Relaxed structures from a DFT study of a C vacancy near the interface of SiO2 on 4H-SiC(1-100)

They can include metastable forms and reference structures, such as a clean host or a free molecule. Learned potentials proposed many of the starting structures, and made any amorphous part.

A periodic cell (C79H4O69Si112, charge -3, net moment 1 μB), relaxed in r2SCAN:
264
Lattice="12.3112 0 0 0 10.0772 0 -0.1149 0.7693 25.09" pbc="T T T"
C 4.579 7.23 0.145
Si 7.597 5.176 0.218
Si 4.483 5.333 0.173
C 7.749 7.075 0.19
C 1.473 7.174 0.238
H 3.031 10.045 0.171
Si 1.422 5.274 0.324
Si 10.635 5.01 0.412
C 10.731 6.928 0.391
Si 6.158 2.769 1
C 5.997 4.665 1.016
Si 6.167 7.807 1.041
Si 3.039 2.788 1.123
Si 3.043 7.784 1.13
C 6.18 9.681 1.138
Si 12.228 2.613 1.206
C 9.023 4.484 1.2
C 12.258 4.503 1.192
C 2.999 4.687 1.175
Si 9.225 7.71 1.196
Si 12.253 7.729 1.189
C 9.248 9.546 1.163
C 3.048 9.649 1.196
C 12.23 9.607 1.191
Si 8.476 2.521 1.531
Si 1.494 0.198 2.035
Si 4.625 0.233 2
C 1.538 2.088 2.028
C 4.607 2.131 1.966
Si 7.762 0.199 2.051
Si 10.723 0.185 2.109
C 10.75 2.017 2.131
C 6.156 7.145 2.844
Si 6.112 5.243 2.863
Si 9.154 5.208 2.923
Si 3.04 5.26 2.941
C 3.058 7.151 2.914
Si 12.264 5.188 2.954
C 9.218 7.104 2.96
C 12.29 7.093 2.954
Si 1.528 2.705 3.812
Si 4.622 2.725 3.758
Si 10.751 2.679 3.82
Si 7.787 2.788 3.774
C 1.513 4.6 3.841
C 4.589 4.62 3.794
C 10.719 4.583 3.827
Si 10.748 7.733 3.843
Si 1.515 7.755 3.819
Si 4.618 7.776 3.768
Si 7.683 7.753 3.808
C 1.511 9.642 3.82
C 7.695 9.626 3.844
C 4.615 9.662 3.788
C 7.631 4.674 3.854
C 10.747 9.607 3.87
C 6.182 2.104 4.621
Si 3.071 0.2 4.682
Si 6.162 0.212 4.673
Si 9.22 0.199 4.735
Si 12.285 0.196 4.72
C 0 2.091 4.733
C 3.082 2.096 4.683
C 9.248 2.086 4.778
Si 1.512 5.234 5.609
Si 4.602 5.244 5.569
Si 10.74 5.226 5.594
Si 7.664 5.262 5.6
C 1.521 7.129 5.607
C 4.612 7.143 5.566
C 7.68 7.147 5.608
C 10.755 7.117 5.622
Si 6.165 2.718 6.412
Si -0.014 2.712 6.487
Si 3.066 2.715 6.454
Si 9.233 2.716 6.505
C 3.065 4.609 6.489
C 6.127 4.607 6.468
C 9.212 4.609 6.498
C 12.28 4.604 6.503
Si -0.02 7.755 6.502
Si 3.068 7.76 6.473
Si 6.151 7.775 6.467
Si 9.217 7.764 6.497
C -0.018 9.64 6.502
C 3.065 9.646 6.47
C 9.233 9.645 6.514
C 6.146 9.659 6.466
C 4.619 2.095 7.307
Si 4.608 10.278 7.337
C 1.524 2.087 7.363
C 7.679 2.091 7.359
C 10.776 2.102 7.421
Si 1.524 10.262 7.367
Si 7.688 10.269 7.365
Si 10.765 10.281 7.397
Si 6.131 5.239 8.227
C 6.152 7.132 8.244
Si -0.039 5.238 8.277
Si 3.069 5.237 8.27
Si 9.223 5.244 8.263
C -0.029 7.128 8.294
C 3.076 7.13 8.267
C 9.225 7.134 8.28
Si 1.507 2.705 9.124
Si 4.614 2.717 9.063
Si 7.675 2.718 9.119
C 7.666 4.609 9.102
Si 1.525 7.76 9.138
Si 4.635 7.75 9.133
Si 7.685 7.767 9.142
C 4.611 9.635 9.119
C 7.694 9.645 9.147
Si 10.77 2.726 9.19
C 1.504 4.599 9.15
C 4.621 4.605 9.166
C 10.742 4.617 9.219
Si 10.745 7.764 9.182
C 1.516 9.638 9.155
C 10.772 9.653 9.187
C 3.075 2.06 9.911
C 6.121 2.083 9.963
C 9.211 2.095 10.028
Si 3.065 10.241 10.008
Si 6.153 10.275 9.998
C 0.003 2.111 10.117
Si 0.005 10.283 10.091
Si 9.22 10.291 10.052
Si 7.66 5.249 10.842
Si 1.498 5.247 10.909
C 1.533 7.137 10.932
C 4.675 7.121 10.925
C 7.694 7.146 10.943
Si 4.66 5.23 10.969
Si 10.73 5.267 11.014
C 10.726 7.157 10.999
Si 3.052 2.705 11.603
Si 6.08 2.682 11.707
C 3.048 4.595 11.746
Si 9.219 2.692 11.793
C 9.134 4.571 11.78
Si 3.129 7.708 11.771
Si -0.02 7.775 11.807
Si 6.179 7.815 11.827
C 3.093 9.574 11.798
C 6.146 9.68 11.769
C 9.238 9.698 11.845
Si 0 2.755 11.92
C 6.217 4.56 11.86
C -0.031 4.654 11.931
Si 9.195 7.827 11.876
C -0.01 9.63 11.893
C 1.625 2.054 12.64
C 4.529 2.094 12.594
C 7.614 2.122 12.628
Si 7.66 10.342 12.647
C 10.748 2.09 12.719
Si 1.58 10.238 12.656
Si 4.607 10.273 12.653
Si 10.773 10.288 12.785
O 8.708 4.955 13.157
O 3.29 6.931 13.234
O -0.05 7.111 13.319
Si 3 5.338 13.443
Si 7.162 4.454 13.512
O 6.397 7.502 13.468
O 8.993 7.571 13.52
Si 0.099 5.512 13.604
H 10.681 2.48 13.744
O 7.318 2.849 13.896
O 2.132 2.53 13.958
Si 3.774 2.779 14.112
H 4.641 9.843 14.07
O 1.576 5.251 14.204
O 1.727 9.733 14.21
O 7.626 9.737 14.183
O 4.012 4.409 14.334
Si 7.67 8.111 14.325
O 10.827 9.852 14.382
O 11.398 5.102 14.805
O 6.656 5.131 14.864
O 4.209 2.087 15.489
Si 1.765 9.017 15.641
O 2.798 7.758 15.733
O 7.661 7.83 15.93
Si 11.194 9.42 15.893
O 0.246 8.531 15.968
Si 11.337 4.688 16.361
Si 6.11 5.173 16.372
O 11.029 3.099 16.452
O 5.08 6.426 16.457
O 9.97 8.68 16.621
O 2.283 10.112 16.742
O 11.523 0.617 16.823
Si 3.988 7.543 16.822
Si 4.195 2.852 16.909
O 5.481 3.803 16.967
O 2.95 3.871 17.088
O 0.444 4.938 17.148
O 10.119 5.448 17.088
O 4.627 9.042 17.093
Si 8.511 8.357 17.24
O 7.414 5.282 17.277
Si 11.699 2.042 17.477
O 0.939 2.432 17.724
Si 3.585 10.164 17.715
Si 1.533 3.938 17.842
O 4.168 1.588 17.935
Si 8.796 5.535 18.02
O 7.781 9.639 17.975
O 3.244 7.119 18.204
O 8.683 7.146 18.346
O 11.025 2.164 18.932
O 8.889 4.36 19.151
O 3.18 9.605 19.184
O 1.822 4.344 19.374
Si 8.019 10.199 19.52
Si 3.339 8.024 19.552
O 9.593 9.798 19.637
O 7.885 1.787 19.786
O 4.833 7.785 20.101
Si 8.549 3.254 20.332
O 11.717 8.183 20.314
Si 11.277 2.174 20.538
O 2.096 7.607 20.465
O 7.012 9.311 20.483
Si 10.687 9.38 20.756
Si 1.207 4.36 20.876
O 11.548 0.656 21.031
O 0.197 3.102 20.997
O 0.379 5.754 21.025
O 9.901 2.8 21.102
Si 0.614 7.36 21.068
Si 6.096 8.06 21.081
O 6.912 6.664 21.23
O 7.763 4.184 21.428
O 2.428 4.173 21.941
O 9.718 8.962 21.957
Si 7.787 5.652 22.182
O 9.23 6.429 22.304
O 5.425 8.318 22.509
O 0.607 7.908 22.562
Si 9.382 7.872 23.083
O 2.898 8.989 23.107
Si 2.715 4.534 23.508
Si 4.439 8.944 23.621
O 4.043 5.475 23.738
O 7.305 5.474 23.715
Si 1.373 8.8 23.666
O 0.703 10.298 23.669
O 4.968 10.487 23.697
O 7.636 0.908 23.864
O 10.448 0.958 23.895
O 1.404 5.418 23.897
O 7.993 8.231 23.872
H 10.578 5.369 24.085
O 10.658 8.044 24.058
Si 6.151 1.153 24.537
Si 11.94 1.044 24.588
O 5.801 2.743 24.617
O 2.844 3.278 24.554
Si 9.033 1.234 24.687
O -0.087 2.649 24.788
O 8.91 2.803 25.061

A periodic cell (C79H4O69Si112, charge -2), relaxed in r2SCAN:
264
Lattice="12.3112 0 0 0 10.0772 0 -0.1149 0.7693 25.09" pbc="T T T"
C 4.58 7.23 0.146
Si 7.597 5.177 0.215
Si 4.483 5.333 0.171
C 7.75 7.075 0.19
C 1.474 7.173 0.238
H 3.032 10.045 0.172
Si 1.423 5.274 0.321
Si 10.636 5.009 0.409
C 10.731 6.928 0.39
Si 6.159 2.77 0.998
C 5.997 4.665 1.017
Si 6.168 7.807 1.038
Si 3.04 2.789 1.12
Si 3.044 7.783 1.125
C 6.181 9.681 1.14
Si 12.229 2.614 1.202
C 9.024 4.484 1.2
C 12.258 4.503 1.192
C 2.999 4.688 1.176
Si 9.225 7.71 1.194
Si 12.255 7.728 1.184
C 9.249 9.546 1.165
C 3.049 9.649 1.198
C 12.231 9.607 1.192
Si 8.48 2.525 1.527
Si 1.494 0.199 2.031
Si 4.626 0.234 1.997
Si 7.762 0.199 2.05
C 1.539 2.088 2.028
C 4.608 2.132 1.967
Si 10.723 0.186 2.105
C 10.751 2.018 2.131
C 6.157 7.145 2.845
Si 6.113 5.243 2.859
Si 9.154 5.208 2.92
Si 3.041 5.26 2.938
C 3.059 7.152 2.915
Si 12.264 5.187 2.95
C 9.22 7.104 2.962
C 12.291 7.093 2.954
Si 1.529 2.706 3.808
Si 4.623 2.726 3.753
Si 10.752 2.679 3.816
Si 7.789 2.788 3.769
C 1.513 4.601 3.842
C 4.589 4.62 3.795
C 10.72 4.583 3.827
Si 10.749 7.733 3.838
Si 1.516 7.755 3.815
Si 4.619 7.776 3.763
Si 7.683 7.752 3.804
C 1.511 9.641 3.821
C 7.696 9.624 3.846
C 4.615 9.662 3.791
C 7.631 4.675 3.855
C 10.748 9.608 3.873
C 6.183 2.103 4.621
Si 3.068 0.201 4.676
Si 6.164 0.212 4.666
Si 9.218 0.2 4.729
Si 12.287 0.197 4.713
C 0.001 2.091 4.734
C 3.083 2.096 4.683
C 9.25 2.085 4.779
Si 1.513 5.234 5.606
Si 4.603 5.243 5.565
Si 10.741 5.225 5.589
Si 7.665 5.262 5.596
C 1.523 7.13 5.61
C 4.613 7.143 5.567
C 7.682 7.147 5.612
C 10.756 7.117 5.623
Si 3.069 2.717 6.448
Si 6.166 2.72 6.406
Si -0.013 2.716 6.483
Si 9.234 2.718 6.5
C -0.031 4.606 6.505
C 3.066 4.61 6.491
C 6.127 4.608 6.469
C 9.214 4.61 6.499
Si -0.022 7.752 6.495
Si 3.073 7.757 6.467
Si 6.15 7.772 6.461
Si 9.221 7.761 6.491
C -0.015 9.64 6.504
C 3.063 9.645 6.472
C 9.232 9.644 6.516
C 6.147 9.658 6.468
C 4.62 2.095 7.306
Si 4.609 10.278 7.332
C 1.525 2.092 7.363
C 7.68 2.095 7.358
C 10.778 2.103 7.423
Si 1.523 10.275 7.362
Si 7.688 10.28 7.359
Si 10.767 10.282 7.393
Si 6.133 5.237 8.224
C 6.155 7.133 8.245
Si -0.038 5.237 8.276
Si 3.067 5.235 8.269
Si 9.222 5.242 8.261
C -0.025 7.13 8.296
C 3.075 7.131 8.269
C 9.225 7.134 8.281
Si 1.508 2.709 9.12
Si 4.615 2.717 9.059
Si 7.676 2.721 9.113
C 7.666 4.61 9.104
Si 4.635 7.747 9.133
Si 1.527 7.755 9.147
Si 7.687 7.762 9.147
C 4.611 9.632 9.117
C 7.692 9.647 9.148
Si 10.771 2.726 9.19
C 1.504 4.6 9.153
C 4.62 4.607 9.169
C 10.741 4.618 9.223
Si 10.744 7.761 9.183
C 1.517 9.642 9.157
C 10.771 9.65 9.184
C 3.075 2.06 9.912
C 6.123 2.083 9.961
C 9.209 2.093 10.028
Si 3.076 10.24 9.999
Si 6.142 10.276 9.987
Si 9.229 10.286 10.042
C 0.007 2.111 10.12
Si -0.008 10.283 10.08
Si 7.66 5.247 10.843
Si 1.497 5.247 10.913
C 1.531 7.138 10.936
C 4.676 7.126 10.931
C 7.692 7.146 10.944
Si 4.659 5.231 10.973
Si 10.731 5.27 11.019
C 10.725 7.163 11.005
Si 3.053 2.71 11.604
Si 6.081 2.688 11.706
C 3.046 4.598 11.748
Si 9.221 2.698 11.793
C 9.133 4.575 11.782
Si 3.123 7.708 11.773
Si -0.016 7.774 11.812
Si 6.185 7.813 11.83
C 3.087 9.58 11.796
C 6.15 9.687 11.764
C 9.232 9.705 11.843
Si 0.001 2.765 11.926
C 6.218 4.561 11.861
C -0.032 4.661 11.934
Si 9.187 7.828 11.877
C -0.007 9.637 11.888
C 1.628 2.061 12.649
C 4.53 2.101 12.593
C 7.615 2.128 12.634
Si 4.604 10.287 12.649
C 10.748 2.099 12.72
Si 1.581 10.234 12.682
Si 7.659 10.34 12.672
Si 10.772 10.302 12.788
O 8.707 4.954 13.159
O 3.291 6.936 13.235
O -0.053 7.117 13.322
Si 3 5.343 13.449
Si 7.161 4.457 13.519
O 6.39 7.509 13.468
O 8.983 7.576 13.518
Si 0.095 5.517 13.614
H 10.679 2.488 13.746
O 7.317 2.846 13.891
O 2.138 2.527 13.955
Si 3.781 2.783 14.12
H 4.637 9.835 14.058
O 1.575 5.254 14.203
O 1.725 9.736 14.222
O 7.618 9.735 14.194
O 4.014 4.412 14.331
Si 7.663 8.104 14.338
O 10.825 9.837 14.368
O 11.393 5.104 14.806
O 6.654 5.129 14.868
O 4.215 2.087 15.49
O 2.796 7.756 15.733
Si 1.761 9.012 15.66
O 7.655 7.826 15.936
Si 11.188 9.418 15.892
O 0.239 8.527 15.963
Si 11.334 4.691 16.368
Si 6.11 5.175 16.383
O 11.024 3.102 16.45
O 5.077 6.426 16.451
O 9.959 8.682 16.61
O 11.521 0.624 16.8
Si 3.987 7.542 16.827
O 2.28 10.109 16.751
Si 4.195 2.85 16.917
O 5.482 3.801 16.967
O 2.949 3.867 17.08
O 0.446 4.939 17.142
O 10.118 5.455 17.089
O 4.625 9.042 17.089
O 7.416 5.286 17.278
Si 8.508 8.358 17.251
Si 11.696 2.042 17.475
O 0.936 2.432 17.715
Si 3.586 10.159 17.725
Si 1.533 3.937 17.841
O 4.168 1.585 17.936
Si 8.797 5.535 18.027
O 7.777 9.64 17.975
O 3.243 7.117 18.205
O 8.684 7.147 18.351
O 11.025 2.152 18.929
O 8.889 4.358 19.152
O 3.184 9.599 19.191
O 1.823 4.342 19.371
Si 8.017 10.199 19.524
Si 3.339 8.017 19.559
O 9.591 9.791 19.634
O 7.886 1.786 19.788
O 4.834 7.776 20.104
Si 8.55 3.251 20.335
O 11.713 8.175 20.315
Si 11.279 2.168 20.537
O 2.093 7.601 20.466
O 7.009 9.31 20.483
Si 10.685 9.374 20.755
Si 1.207 4.354 20.874
O 11.548 0.649 21.031
O 0.202 3.093 20.991
O 0.377 5.747 21.025
O 9.904 2.797 21.1
Si 0.61 7.353 21.068
Si 6.098 8.056 21.081
O 6.917 6.663 21.231
O 7.766 4.182 21.432
O 2.429 4.169 21.939
O 9.714 8.962 21.958
Si 7.789 5.649 22.182
O 9.232 6.426 22.312
O 5.427 8.312 22.512
O 0.605 7.902 22.563
Si 9.382 7.872 23.083
O 2.899 8.985 23.107
Si 2.716 4.531 23.504
Si 4.44 8.942 23.618
O 4.044 5.473 23.739
O 7.303 5.473 23.716
Si 1.373 8.797 23.661
O 0.705 10.296 23.67
O 4.967 10.485 23.699
O 7.636 0.907 23.866
O 10.449 0.957 23.896
O 1.406 5.415 23.898
O 7.994 8.233 23.876
H 10.58 5.364 24.083
O 10.658 8.047 24.06
Si 6.151 1.152 24.534
Si 11.942 1.043 24.584
O 5.802 2.742 24.62
O 2.846 3.278 24.555
Si 9.034 1.234 24.684
O -0.085 2.648 24.789
O 8.912 2.801 25.063

A periodic cell (C79H4O69Si112, charge -1, net moment 1 μB), relaxed in r2SCAN:
264
Lattice="12.3112 0 0 0 10.0772 0 -0.1149 0.7693 25.09" pbc="T T T"
Si 7.61 5.171 0.209
Si 4.512 5.339 0.157
C 7.763 7.079 0.226
C 1.494 7.2 0.24
C 4.602 7.254 0.156
H 3.042 10.05 0.197
Si 1.468 5.307 0.313
Si 10.737 5.129 0.353
C 10.749 7.023 0.38
C 6.022 4.672 1.037
Si 3.016 2.798 1.113
C 9.146 4.55 1.147
Si 3.057 7.783 1.141
Si 6.172 7.798 1.087
Si -0.006 2.657 1.171
C 12.296 4.539 1.175
C 3.024 4.697 1.17
Si 9.224 7.738 1.227
Si 12.283 7.759 1.191
C 3.046 9.644 1.218
C 9.217 9.611 1.232
C 12.24 9.638 1.202
C 6.193 9.684 1.236
Si 6.069 2.822 1.341
Si 9.195 2.708 1.452
C 1.529 2.095 2.031
C 4.481 2.109 2.013
Si 1.502 0.204 2.051
Si 4.595 0.223 2.05
Si 10.742 0.174 2.126
C 10.807 2.06 2.104
Si 7.726 0.163 2.209
Si 3.048 5.249 2.943
Si 6.114 5.231 2.873
Si 9.177 5.206 2.931
C 3.057 7.137 2.922
C 6.147 7.126 2.874
C 12.293 7.094 2.948
Si 12.281 5.192 2.953
C 9.221 7.093 2.97
Si 7.605 2.63 3.386
Si 1.518 2.7 3.819
Si 4.57 2.696 3.793
C 1.515 4.59 3.84
C 4.584 4.593 3.799
C 7.642 4.577 3.761
C 10.733 4.573 3.821
Si 1.518 7.742 3.826
Si 7.673 7.697 3.839
Si 10.755 7.72 3.848
Si 4.606 7.751 3.789
C 1.505 9.63 3.829
C 4.593 9.631 3.82
Si 10.743 2.677 3.862
C 7.685 9.546 3.924
C 10.75 9.6 3.874
C 6.143 2.045 4.596
Si 3.053 0.178 4.705
Si 6.137 0.167 4.705
Si 9.212 0.177 4.749
Si 12.287 0.175 4.733
C 9.191 2.048 4.673
C -0.011 2.07 4.724
C 3.042 2.073 4.708
Si 7.666 5.168 5.549
Si 1.51 5.212 5.614
Si 4.595 5.208 5.572
Si 10.739 5.202 5.594
C 1.517 7.108 5.611
C 4.601 7.107 5.577
C 7.675 7.065 5.606
C 10.755 7.094 5.619
Si 6.159 2.673 6.383
Si 9.201 2.672 6.434
C 6.126 4.559 6.446
Si -0.028 2.688 6.488
Si 3.05 2.689 6.468
C 3.057 4.58 6.494
C 9.209 4.563 6.472
C 12.275 4.579 6.501
Si -0.026 7.726 6.505
Si 3.065 7.727 6.481
Si 6.144 7.718 6.469
Si 9.21 7.716 6.49
C -0.023 9.612 6.508
C 3.05 9.614 6.486
C 6.135 9.606 6.486
C 9.224 9.603 6.519
C 4.612 2.058 7.297
C 7.67 2.054 7.334
Si 4.599 10.24 7.347
C 1.505 2.063 7.366
C 10.75 2.068 7.388
Si 1.513 10.246 7.378
Si 7.678 10.241 7.363
Si 10.754 10.248 7.397
Si 6.13 5.196 8.213
Si 9.211 5.2 8.246
C 6.148 7.09 8.245
Si 3.06 5.205 8.275
Si 12.267 5.207 8.278
C -0.032 7.1 8.294
C 3.066 7.1 8.274
C 9.217 7.095 8.273
Si 1.494 2.68 9.126
Si 4.609 2.684 9.055
Si 7.669 2.684 9.097
C 7.66 4.571 9.09
Si 4.628 7.712 9.138
Si 7.68 7.725 9.147
C 4.602 9.597 9.122
C 7.685 9.611 9.146
Si 10.753 2.693 9.171
C 1.495 4.571 9.152
C 4.616 4.573 9.159
C 10.731 4.585 9.208
Si 1.519 7.726 9.154
Si 10.734 7.729 9.183
C 1.507 9.611 9.162
C 10.763 9.617 9.182
C 3.067 2.03 9.906
C 6.118 2.05 9.951
C 9.198 2.059 10.015
Si 3.068 10.209 10.005
Si 6.135 10.244 9.989
Si 9.22 10.253 10.043
C -0.011 2.08 10.108
Si -0.019 10.253 10.084
Si 7.652 5.214 10.833
Si 1.489 5.218 10.914
C 1.524 7.109 10.937
C 4.669 7.095 10.931
C 7.685 7.113 10.94
Si 4.654 5.201 10.97
Si 10.722 5.239 11.011
C 10.717 7.132 10.999
Si 3.046 2.682 11.601
Si 6.074 2.659 11.7
C 3.041 4.571 11.743
Si 9.213 2.669 11.783
C 9.126 4.544 11.769
Si -0.025 7.747 11.811
Si 3.116 7.68 11.776
Si 6.179 7.783 11.83
C 3.08 9.551 11.797
C 6.143 9.658 11.762
C 9.225 9.676 11.84
Si -0.011 2.737 11.92
C 6.212 4.531 11.852
C -0.041 4.633 11.927
Si 9.179 7.798 11.877
C -0.016 9.61 11.887
C 1.619 2.033 12.641
C 4.524 2.074 12.587
C 7.608 2.101 12.626
C 10.737 2.073 12.712
Si 1.573 10.206 12.683
Si 4.598 10.26 12.65
Si 7.653 10.314 12.668
Si 10.764 10.277 12.789
O 8.702 4.929 13.143
O 3.283 6.911 13.236
O 12.248 7.091 13.319
Si 2.993 5.317 13.447
Si 7.158 4.433 13.512
O 6.385 7.484 13.466
O 8.976 7.55 13.517
Si 0.085 5.49 13.609
H 10.664 2.467 13.735
O 2.131 2.503 13.945
O 7.314 2.821 13.882
Si 3.774 2.76 14.116
H 4.631 9.809 14.059
O 1.566 5.226 14.194
O 1.721 9.708 14.221
O 7.612 9.713 14.19
O 4.01 4.388 14.324
Si 7.657 8.084 14.337
O 10.822 9.824 14.369
O 11.38 5.079 14.797
O 6.655 5.112 14.858
O 4.205 2.073 15.491
Si 1.758 9.001 15.667
O 2.787 7.741 15.755
O 7.648 7.819 15.937
Si 11.185 9.418 15.898
O 0.233 8.526 15.976
Si 11.325 4.692 16.364
Si 6.11 5.167 16.374
O 5.079 6.42 16.442
O 11.002 3.108 16.47
O 9.953 8.684 16.611
O 2.28 10.109 16.744
O 11.511 0.628 16.804
Si 3.993 7.535 16.834
Si 4.193 2.848 16.912
O 5.481 3.795 16.958
O 2.947 3.866 17.083
O 0.442 4.942 17.129
O 10.118 5.479 17.078
O 4.626 9.039 17.088
Si 8.499 8.368 17.244
O 7.417 5.282 17.271
Si 11.688 2.046 17.48
O 0.928 2.438 17.717
Si 3.587 10.162 17.715
Si 1.527 3.942 17.832
O 4.17 1.585 17.936
Si 8.796 5.554 18.013
O 7.778 9.663 17.961
O 3.279 7.111 18.23
O 8.667 7.161 18.351
O 11.025 2.156 18.941
O 8.902 4.387 19.149
O 3.181 9.609 19.184
O 1.804 4.361 19.365
Si 8.019 10.235 19.501
Si 3.336 8.033 19.567
O 9.59 9.817 19.628
O 7.892 1.821 19.779
O 4.81 7.811 20.175
Si 8.555 3.285 20.324
O 11.687 8.193 20.366
Si 11.273 2.191 20.545
O 2.075 7.626 20.461
O 7.008 9.355 20.466
Si 10.663 9.407 20.766
Si 1.203 4.372 20.868
O 0.198 3.112 21.008
O 0.377 5.765 21.049
O 11.526 0.676 21.064
O 9.9 2.83 21.109
Si 0.607 7.372 21.081
Si 6.096 8.131 21.102
O 6.902 6.731 21.29
O 7.771 4.23 21.423
O 2.435 4.184 21.931
O 9.664 9.019 21.964
Si 7.791 5.689 22.18
O 9.234 6.468 22.338
O 5.476 8.49 22.539
O 0.642 7.919 22.583
Si 9.366 7.924 23.087
O 2.928 9.07 23.14
Si 2.733 4.545 23.487
O 4.069 5.478 23.732
O 7.32 5.482 23.723
Si 1.4 8.832 23.663
Si 4.467 9.044 23.657
O 0.706 10.321 23.678
O 4.958 10.609 23.834
O 7.627 0.912 23.916
O 10.439 0.971 23.945
O 1.433 5.438 23.897
O 7.99 8.254 23.918
H 10.679 5.482 24.03
O 10.649 8.149 24.056
O 2.861 3.289 24.546
Si 11.952 1.063 24.59
Si 6.189 1.19 24.674
Si 9.022 1.213 24.712
O -0.089 2.677 24.771
O 6.086 2.792 24.959
O 8.882 2.804 25.067
